Computed values

optB88-vdW predicts that the neutral point defect Mgᵢ in Mg₃ZnSn₂O₈ in #44 (28-atom supercell, referenced to the pure elements) (remark: doubtful: it includes the strain energy of another functional's geometry) has a formation energy E_f of 1.54 eV.
MS0 gives the MnFe₂Ni(112̄0) surface in #156 (7.3 Å thick layer) an E_vac − EF of 3.85 eV.
r2SCAN meta-GGA predicts that a (010)-oriented slab of TiVO₄ (approximately 8 Å in thickness, {100}-oriented in the parent tetragonal frame, sulfur in place of the outermost oxygen) has a maximum atom-resolved spin moment of 0.824 μB.
PET-OMat-S (machine-learned potential) gives the neutral point defect Liᵢ in Ga₅AlNP₅ in #6 (24-atom supercell, referenced to the pure elements) a formation energy E_f of -0.30 eV.
r2SCAN+SOC gives a neutral Ir vacancy (site 2 of 2) in Ir3Pt in I4/mmm (32-atom cell) a near-Fermi-level density of states (DOS, window half-width ≈ 0.4 eV) of 1.066 states/eV per atom.
AM05 predicts that the (010) surface of TiNb2Mo3 in Amm2 (4.6 Å film) has a near-Fermi-level density of states (DOS, window half-width ≈ 0.2 eV) of 1.333 states/eV per atom.
HSE06 hybrid DFT predicts that the Au₄Cu₅Zn(110) surface in #12 (11.2 Å thick layer) has a theoretical bandgap energy of 0.00 eV.
rVV10 gives a two-dimensional structure of FeCuO in #129 (number of layers: 2) (remark: not the ground state) an E_vac − EF of 4.76 eV.
HSE06 hybrid DFT predicts that the point defect Ni(Pd) in Pd₂B in #58 (doped with 6.25% nickel) has a near-Fermi-level density of states (DOS, window half-width ≈ 0.4 eV) of 0.208 states/eV per atom.
GFN1-xTB (tight binding) gives Al₆P₂As₃Sb in #25 an average volume per atom of 22.0 Å³ per atom.
r2SCAN meta-GGA gives Sb substituting for Sn in CaBi2SnO6 in R3 (1 in 4) (remark: doubtful) a substitutional energy of 2.44 eV.
r2SCAN meta-GGA predicts that Ta₁₂RhAuSb₂ in #25 has a theoretical bandgap energy of 0.00 eV.
HSE06 hybrid DFT gives a sheet of Hf2Ti2Se7Te a near-Fermi-level density of states (DOS, window half-width ≈ 0.4 eV) of 0.154 states/eV per atom.
PET-MAD-S 1.6 (machine-learned potential) gives the neutral point defect Ag(Ca) in CaAg₄P₂ in #136 (28-atom supercell, referenced to the pure elements) a formation energy E_f of 4.01 eV.
r2SCAN meta-GGA predicts that the point defect Te(As) in Al₃AsSb₂ in #119 (1-in-9 replacement) has a theoretical maximum gap around the Fermi energy of 1.365 eV and a theoretical highest occupied to lowest unoccupied eigenvalue gap of 0.000 eV.
DFT-LDA gives Sc₂Zr₂Fe₂Si₃Ge in #8 (remark: doubtful: it includes the strain energy of another functional's geometry) an enthalpy of mixing ΔH_mix from the C2/m end members ScZrFeGe₂ and ScZrFeSi₂ of 16.93 meV per atom.